Simulation summary

When CsCrP2S7 in C2, No. 5 is calculated with PBEsol, the calculated band gap is 0.9 eV.
We ran PBEsol on Ag3BiSe4 in I-42m, No. 121 (-2.4% biaxial strain parallel to (001)) and found that its calculated band gap is 0.0 eV.
When dipotassium peroxide in Cmce, No. 64 ([100] axis strained uniaxially by +1.5%) is calculated with TASK, the calculated band gap is 4.7 eV.
When CoZn in Pmmn, No. 59 is calculated with HISS (remark: doubtful: it relaxed to a cell whose proportions differ from the given one's by over 8%), the calculated band gap is 0.0 eV.
When C4H5ClN2O4 in P2_1/c, No. 14 (1.5 GPa) is calculated with revPBE0, the calculated band gap is 5.6 eV.
We ran rev-vdW-DF2 on Sn2Ge2SeTe3 in Pm, No. 6 ([010] axis strained uniaxially by +1.6%) and found that its calculated band gap is 0.2 eV.
When Cd3BeS2Te2 in Pm, No. 6 (-0.75% biaxial strain parallel to (001)) is calculated with PBEsol, the calculated band gap is 0.3 eV.
We ran r2SCAN on RhAg3Cu4 in Pmm2 and found that its calculated band gap is 0.0 eV.
We ran TASK on BeHgGe2P4 in Ama2, No. 40 and found that its calculated band gap is 0.5 eV.
When In3Al3Se2Te4 in Cm, No. 8 (-1% biaxial strain parallel to (001)) is calculated with HSE06+D3, the calculated band gap is 1.9 eV.
We ran HSEsol on TaTi2Se6 in C2/m and found that its calculated band gap is 0.0 eV.
We ran SCAN+rVV10 on ZrTaRu2 in P4/mmm, No. 123 ([100] axis strained uniaxially by +2.4%) and found that its calculated band gap is 0.0 eV.